First-principles data

DFT-r2SCAN run on amorphous indium-gallium oxide (1:2 In:Ga), O atom (neighbours Ga at 1.82 Å (which has 4 O), Ga at 1.98 Å (5 O), In at 2.11 Å (5 O); 2.43 Å from the defect) at an O vacancy (charge +1; the missing O was bonded to 1 In and 2 Ga; nearest metals Ga at 1.8 Å, Ga at 2.0 Å, In at 2.3 Å, In at 3.3 Å and Ga at 3.5 Å) (remark: not checked against measurements; a learned potential made the glass; it may ionize in a larger cell; this form is never the stable one in HSE06) finished: isotropic ¹⁷O hyperfine coupling = -77.8 MHz, principal ¹⁷O hyperfine value (smallest in size) = -68.8 MHz, principal ¹⁷O hyperfine value (middle in size) = -69.9 MHz, principal ¹⁷O hyperfine value (largest in size) = -94.7 MHz
DFT-r2SCAN run on amorphous indium-zinc oxide (1:5 In:Zn), O atom (neighbours Zn at 1.97 Å (which has 4 O), In at 2.13 Å (4 O), Zn at 2.23 Å (5 O), In at 2.23 Å (4 O); 2.23 Å from the defect) at an O vacancy (charge +1; the missing O was bonded to 3 In; nearest metals In at 2.0 Å, In at 2.0 Å, In at 2.2 Å, Zn at 3.2 Å and Zn at 3.2 Å) (remark: not checked against measurements; a learned potential made the glass; it may ionize in a larger cell; this form is never the stable one in HSE06) finished: isotropic ¹⁷O hyperfine coupling = -60.7 MHz, principal ¹⁷O hyperfine value (smallest in size) = -48.8 MHz, principal ¹⁷O hyperfine value (middle in size) = -49.8 MHz, principal ¹⁷O hyperfine value (largest in size) = -83.5 MHz
HSE06 on r²SCAN geometries run on amorphous In-Ga oxide (In:Ga = 1:1), O atom (neighbours Ga at 1.84 Å (which has 4 O), In at 2.02 Å (3 O), In at 2.25 Å (5 O); 4.25 Å from the defect) at interstitial H (charge 0; as a hydroxyl; nearest metals Ga at 2.4 Å, Ga at 2.6 Å, In at 2.7 Å, In at 2.8 Å and Ga at 2.8 Å) (remark: not checked against measurements; a learned potential made the glass; this form is never the stable one in HSE06) finished: isotropic ¹⁷O hyperfine coupling = -42.7 MHz, principal ¹⁷O hyperfine value (smallest in size) = -32.5 MHz, principal ¹⁷O hyperfine value (middle in size) = -33.1 MHz, principal ¹⁷O hyperfine value (largest in size) = -62.5 MHz
HSE06 on r²SCAN geometries run on amorphous Ga2O3, O atom (neighbours Ga at 1.90 Å (which has 4 O), Ga at 1.91 Å (4 O), Ga at 2.00 Å (5 O); 2.62 Å from the defect) at an O vacancy (charge +1; the missing O was bonded to 3 Ga; nearest metals Ga at 1.8 Å, Ga at 1.8 Å, Ga at 1.9 Å, Ga at 3.4 Å and Ga at 3.5 Å) (remark: not checked against measurements; a learned potential made the glass; this form is never the stable one in HSE06) finished: isotropic ¹⁷O hyperfine coupling = -72.0 MHz, principal ¹⁷O hyperfine value (smallest in size) = -59.0 MHz, principal ¹⁷O hyperfine value (middle in size) = -59.0 MHz, principal ¹⁷O hyperfine value (largest in size) = -99.0 MHz
DFT-r2SCAN run on a-InGaZnO (In:Ga:Zn = 1:4:1), O atom (neighbours Ga at 1.84 Å (which has 3 O), Ga at 1.85 Å (4 O), Zn at 1.98 Å (4 O); 3.17 Å from the defect) at an O vacancy (charge +1; the missing O was bonded to 2 Ga and 1 Zn; nearest metals Zn at 1.8 Å, Ga at 1.8 Å, Ga at 2.3 Å, Zn at 3.5 Å and In at 3.6 Å) (remark: not checked against measurements; a learned potential made the glass; this form is never the stable one in HSE06) finished: isotropic ¹⁷O hyperfine coupling = -45.5 MHz, principal ¹⁷O hyperfine value (smallest in size) = -29.8 MHz, principal ¹⁷O hyperfine value (middle in size) = -30.1 MHz, principal ¹⁷O hyperfine value (largest in size) = -76.5 MHz
LAK on r²SCAN geometries run on low-density a-InGaZnO4 model with ρ = 4.75 g·cm⁻³, O atom (neighbours In at 2.07 Å (which has 5 O), In at 2.09 Å (4 O), In at 2.17 Å (5 O); 2.3 Å from the defect) at an O vacancy (charge +1; the missing O was bonded to 3 In; nearest metals In at 1.8 Å, In at 2.0 Å, In at 2.2 Å, Zn at 3.2 Å and Zn at 3.4 Å) (remark: not checked against measurements; a learned potential made the glass; this form is never the stable one in HSE06) finished: isotropic ¹⁷O hyperfine coupling = -46.6 MHz, principal ¹⁷O hyperfine value (smallest in size) = -32.3 MHz, principal ¹⁷O hyperfine value (middle in size) = -32.7 MHz, principal ¹⁷O hyperfine value (largest in size) = -74.9 MHz
DFT-r2SCAN run on a-InGaZnO (In:Ga:Zn = 1:3:2), O atom (neighbours Ga at 1.92 Å (which has 3 O), Ga at 1.99 Å (4 O), Zn at 2.09 Å (5 O), In at 2.29 Å (5 O); 2.83 Å from the defect) at an O vacancy holding one H (charge 0; as H on metal; the missing O was bonded to 2 Ga and 1 Zn; nearest metals Ga at 1.7 Å, Zn at 1.9 Å, Ga at 1.9 Å, Ga at 2.9 Å and Zn at 3.5 Å) (remark: not checked against measurements; a learned potential made the glass; this form is never the stable one in HSE06) finished: isotropic ¹⁷O hyperfine coupling = -40.2 MHz, principal ¹⁷O hyperfine value (smallest in size) = -33.5 MHz, principal ¹⁷O hyperfine value (middle in size) = -33.6 MHz, principal ¹⁷O hyperfine value (largest in size) = -53.6 MHz
DFT-r2SCAN run on amorphous indium-zinc oxide (1:3 In:Zn), O atom (neighbours Zn at 1.96 Å (which has 3 O), Zn at 1.98 Å (4 O), Zn at 2.05 Å (4 O), Zn at 2.18 Å (4 O); 2.46 Å from the defect) at an O vacancy (charge +1; the missing O was bonded to 4 Zn; nearest metals Zn at 1.9 Å, Zn at 2.1 Å, Zn at 2.3 Å, Zn at 2.4 Å and Zn at 3.4 Å) (remark: not checked against measurements; a learned potential made the glass; the structure isn't a minimum in HSE06; it may ionize in a larger cell; this form is never the stable one in HSE06) finished: isotropic ¹⁷O hyperfine coupling = -69.6 MHz, principal ¹⁷O hyperfine value (smallest in size) = -61.9 MHz, principal ¹⁷O hyperfine value (middle in size) = -62.5 MHz, principal ¹⁷O hyperfine value (largest in size) = -84.2 MHz